Calculated properties

According to optB88-vdW//rev-vdW-DF2, the reaction COH* → OH* + C* on Si-terminated C49-TiSi2(021) (axes a < c < b) (remark: not checked against measurements) has an energy change of the surface reaction, each species adsorbed on its own of -2.04 eV.
At the r2SCAN+rVV10 level, the reaction Si3H8(g) + H* → SiH3* + Si2H6(g) (exchange with a surface group; the molecule's Si atom gives one of its own H atoms to the leaving group, and takes the surface's) at a surface Si atom on H-covered Si(001)-2×1, with one P atom just under the site (2.36 nm² cell) (remark: not checked against measurements; other bonds change too) shows a reaction energy with both reactants and products at infinite separation of -0.21 eV, a product-complex energy relative to the separated reactants (products adsorbed, not yet desorbed) of -0.51 eV and an energy cost of desorbing the gaseous product from the surface of 0.30 eV.
According to optB88-vdW//rev-vdW-DF2, the surface reaction Al(CH3CH(CH2)CH3)2Br(ads) → Al(CH3CH(CH2)CH3)2(ads) + Br(ads) on Al3Ta(110) with Al termination (remark: this method puts whole depositions too far uphill) has an energy change of the surface reaction, each species adsorbed on its own of 0.23 eV.
At the optB88-vdW//rev-vdW-DF2 level, the surface reaction Al(C2H5)2(acac)(ads) → Al(C2H5)2(ads) + acac(ads) on Al/Sc-terminated Al3Sc(111) (acac: acetylacetonate) (remark: this method puts whole depositions too far uphill) shows an energy change of the surface reaction, each species adsorbed on its own of -0.13 eV.
According to rev-vdW-DF2, the reaction AlHCl* → AlCl* + H* on W(110) (remark: this method puts whole depositions too far uphill) has an energy change of the surface reaction, each species adsorbed on its own of -0.16 eV.
At the RPBE//rev-vdW-DF2 level, dissociation of adsorbed N2H4 into 2 adsorbed NH2 on Mo(110) (remark: not checked against measurements) shows an energy change of the surface reaction, each species adsorbed on its own of -2.57 eV.
At the r2SCAN+rVV10//rev-vdW-DF2 level, the reaction RuCl4* + AlH3* → AlH3Cl* + RuCl3* on Ru(0001) (remark: this method puts whole depositions too far uphill) shows an energy change of the surface reaction, each species adsorbed on its own of -0.34 eV.
At the rev-vdW-DF2//r2SCAN+rVV10 level, the reaction O-H* + AlMe3 → O-AlMe2* + CH4 (first ligand exchange) on anatase TiO2(001) ALD starting surface with 4.7 terminal hydroxyls (OH) per nm² (1.28 nm² cell) (remark: not checked against measurements; other bonds change too) shows a reaction energy with both reactants and products at infinite separation of -2.33 eV and a product-complex energy relative to the separated reactants (products adsorbed, not yet desorbed) of -2.14 eV.
At the rev-vdW-DF2 level, loss of one H atom from adsorbed CH3C(CH2)CH2 to the surface, forming CH3C(CH)CH2* and H*, on Si-terminated Mo3Si(110) (remark: not checked against measurements) shows an energy change of the surface reaction, each species adsorbed on its own of 0.21 eV.
At the RPBE//r2SCAN+rVV10 level, the reaction BH3(g) + H* → BH2* + H2(g) (exchange with a surface group; the two bonds swap partners) at a surface Ge atom on H-covered Ge(001)-2×1 (2.56 nm² cell) (remark: not checked against measurements) shows a reaction energy with both reactants and products at infinite separation of 0.02 eV.
At the r2SCAN+rVV10//rev-vdW-DF2 level, the reaction SiCl3N(CH3)2* → N(CH3)2* + SiCl3* on Si-terminated CoSi2(111) (remark: not checked against measurements) shows an energy change of the surface reaction, each species adsorbed on its own of -1.00 eV.
At the rev-vdW-DF2//r2SCAN+rVV10 level, the etch step (*Si)SiF3 + HCl(g) → *SiH + SiClF3(g) (HCl breaking the last Si-Si back bond; once the site has reacted with 2 HF) on Si(111) covered by 1 ML H (one per top Si atom) (1.15 nm² cell) (remark: not checked against measurements; other bonds change too; the product probably lies well above its usual form) shows an energy of the separated products relative to the separated reactants of -0.38 eV.
According to r2SCAN+rVV10, the reaction Si-C + HCl → Si-Cl + H-C of one molecule with one Si-C bond in organosilicate glass (SiCOH) with 25% of its bridges as Si-CH2-Si (Si32C16O48H32 model) (at one 1.85 Å bond picked as typical, with the attacked Si bonded to 2 O and 2 C, and the leaving C to 2 H and 2 Si at angles of 110°, 110° and 111° to the bond) (remark: this method missed its lab check on reaction energies; the glass is a bond-switching model) has an overall reaction energy from the free gas molecule and guest-free glass to the product (negative if downhill) of -0.10 eV.
According to optB88-vdW//rev-vdW-DF2, the dissociation step *Al(CH2CHCH2)(C2H5) → *Al(CH2CHCH2) + *C2H5 on the (110) facet of CoAl terminated by both Al and Co (remark: this method puts whole depositions too far uphill) has an energy change of the surface reaction, each species adsorbed on its own of 0.33 eV.
According to r2SCAN+rVV10, the reaction OH* + BuSH → SBu* + H2O (BuSH = butanethiol) on GaN(0001) surface terminated by OH on three quarters of the top Ga and by H2O on the remaining quarter (1.05 nm² cell) (remark: not checked against measurements; other bonds change too; the polar slab has an unscreened field; the slab has a lower form) has a reaction energy from the separated reactants to the adsorbed products of -0.63 eV, a reaction energy to the fully separated products, referenced to the separated reactants of -0.07 eV and a reaction energy for desorption of the gaseous product of 0.56 eV.
At the r2SCAN+rVV10 level, the reaction [C6H6N]* + RuCp2 → C5H5* + [C6H6N]Ru(C5H5) (RuCp2 = bis(cyclopentadienyl)ruthenium) at a full inhibitor layer of aniline (bound by aniline → C6H6N* + ½ H2; 5.4 per nm²), less one molecule per cell, on bare Cu(111) surface (1.48 nm² cell) (remark: not checked against measurements) shows a reaction energy to the fully separated products, referenced to the separated reactants of 2.46 eV.
At the RPBE//rev-vdW-DF2 level, the transfer of one hydrogen atom from CCHCHCHC* to the surface, leaving CCHCHCC*, on O-modified NiAl(110) (Al/Ni-terminated, 8.5 preadsorbed O/nm²) (0.94 nm² cell) (remark: not checked against measurements; the layer rearranges into a higher form than its reference, and a lower one may exist) shows an energy change of the surface reaction, each species adsorbed on its own of 1.59 eV.
At the r2SCAN+rVV10//rev-vdW-DF2 level, the elementary step SiCl3CH2CHCH2* → SiCl2CH2CHCH2* + Cl* at the Co/Si-terminated (100) surface of CoSi (remark: not checked against measurements; an adsorbed state has a lower form, perhaps behind a barrier; the slab's lower magnetic state isn't used) shows an energy change of the surface reaction, each species adsorbed on its own of -1.12 eV.
At the HSE06-D3(BJ)//r2SCAN+rVV10 level, the reaction N-H* + RuO4 → N-RuO3(OH)* on (101)-oriented α-cristobalite SiO2 capped with 4.9 NH2 per nm² of surface (1.63 nm² cell) (remark: not checked against measurements; the slab has a lower form; the surface is metastable, as it has a lower form) shows a ΔE, separated reactants → adsorbed products, annealed surface of 0.36 eV.
According to r2SCAN+rVV10//rev-vdW-DF2, c-[CCCH2CH2CCCH2CH2]* + O* → c-[CCCH2CH2CCCH2CH]* + OH* on Ir(211) (remark: not checked against measurements) has an energy change of the surface reaction, each species adsorbed on its own of -0.24 eV.
At the RPBE//r2SCAN+rVV10 level, the etch step (*Ge)2(*SiH)GeH + I(g) → (*Ge)2(*SiH)Ge• + HI(g) (I• taking H) on Si0.5Ge0.5(100)-2×1 capped with one H per dimer atom (1.22 nm² cell) (remark: not checked against measurements; one random arrangement of the alloy; without the halogen atom's spin-orbit coupling) shows an energy of the separated products relative to the separated reactants of -0.34 eV.
At the rev-vdW-DF2//r2SCAN+rVV10 level, the etch step *RhCl + *Cl → RhCl2(g) (the Rh is an adatom, and takes Cl from the terrace) on (111) surface of rhodium carrying 6.0 Cl per nm² on the terrace (0.99 nm² cell) (remark: not checked against measurements; another form of the site takes a further ligand with no barrier; its electronic state is in doubt; r2SCAN+rVV10's magnetism here may be an artefact) shows a reaction energy to the adsorbed product in its lowest form found of -0.87 eV.
According to r2SCAN+rVV10//rev-vdW-DF2, the reaction NiCl2* + SiH3* → NiCl* + SiH3Cl* on Ni-terminated δ-Ni2Si(100) (axes b < a < c) (remark: this method puts whole depositions too far uphill) has an energy change of the surface reaction, each species adsorbed on its own of 0.45 eV.
At the r2SCAN+rVV10 level, the reaction [C6H5N]H* + Hf(NMe2)4 → [C6H5N]Hf(NMe2)3* + HNMe2 (Hf(NMe2)4 = tetrakis(dimethylamido)hafnium) at a full inhibitor layer of aniline (bound by aniline + OH* → C6H6N* + H2O; 2.3 per nm²), less one molecule per cell, on hydroxylated monoclinic ZrO2 (-111) surface with a bridging OH density of 4.5 nm⁻² (1.33 nm² cell) (remark: not checked against measurements) shows a reaction energy from the separated reactants to the adsorbed products of -2.27 eV and a reaction energy to the fully separated products, referenced to the separated reactants of -2.71 eV.
At the HSE06-D3(BJ)//r2SCAN+rVV10 level, the reaction OH* + BuPO3H2 → O2P(OH)Bu* + H2O (BuPO3H2 = butylphosphonic acid) on amorphous HfO2 with 6.7 OH per nm² (1.19 nm² cell) (remark: not checked against measurements; one patch of a glass that a learned potential made) shows a reaction energy from the separated reactants to the adsorbed products of -2.23 eV, a reaction energy to the fully separated products, referenced to the separated reactants of -1.78 eV and a reaction energy for desorption of the gaseous product of 0.45 eV.
At the RPBE//rev-vdW-DF2 level, the elementary step CH3NCH2* → CH3NCH* + H* on the Si-terminated (210) surface of TiSi (cell with b < c < a) (remark: not checked against measurements) shows an energy change of the surface reaction, each species adsorbed on its own of 0.33 eV.
According to rev-vdW-DF2//r2SCAN+rVV10, the reaction O-H* + InMe2(dmp) → O-InMe(dmp)* + CH4 (first ligand exchange; dmp = 3-dimethylaminopropyl) on hydroxylated β-Ga2O3(010) surface (5.8 terminal OH nm⁻², 5.8 bridging OH nm⁻²) (1.37 nm² cell) (remark: not checked against measurements; other bonds change too) has a reaction energy with both reactants and products at infinite separation of -1.59 eV, a product-complex energy relative to the separated reactants (products adsorbed, not yet desorbed) of -1.76 eV and an energy cost of desorbing the gaseous product from the surface of 0.17 eV.
According to rev-vdW-DF2, the reaction MoO(NH2)Cl4* → MoO(HCl)(NH)Cl3* on Mo/N-terminated β-Mo2N(001) (remark: this method puts whole depositions too far uphill) has an energy change of the surface reaction, each species adsorbed on its own of 1.09 eV.
According to optB88-vdW//rev-vdW-DF2, the reaction SiCl* → Cl* + Si* on Si-terminated tetragonal WSi2(112) (remark: not checked against measurements) has an energy change of the surface reaction, each species adsorbed on its own of -0.51 eV.
According to HSE06-D3(BJ)//r2SCAN+rVV10, the reaction [C4H9O3P]H* + MoCl5 → [C4H9O3P]MoCl4* + HCl at a full inhibitor layer of butylphosphonic acid (bound by BuPO3H2 + OH* → PC4H10O3* + H2O; 1.4 per nm²) on amorphous WO3, OH coverage 4.1 nm⁻² (native WOx model) (1.46 nm² cell) (remark: not checked against measurements; a chelated product may be lower; one patch of a glass that a learned potential made) has a reaction energy to the fully separated products, referenced to the separated reactants of 0.07 eV.
According to r2SCAN+rVV10, the reaction F* + H* → HF(g) (recombinative desorption) at two neighbouring atoms of a step's edge (C-F and C-H) on stepped (0001) surface of 4H-SiC (bilayer step height), all other surface sites capped by H (2.62 nm² cell) (remark: not checked against measurements; its electronic state is in doubt; other bonds change too; the surface rearranged as it relaxed) has a surface reaction energy excluding product desorption of 2.33 eV and an energy cost of desorbing the gaseous product from the surface of 0.24 eV.
At the HSE06-D3(BJ)//r2SCAN+rVV10 level, the reaction Sb (adatom) + Si (top layer) → Sb (top layer) + Si (adatom) (an adatom's exchange into the top layer) on clean Si(001)-(2×1) (2.36 nm² cell) (remark: not checked against measurements; a bare dimer is flat rather than buckled in some state; other bonds change too) shows a reaction energy of 0.17 eV.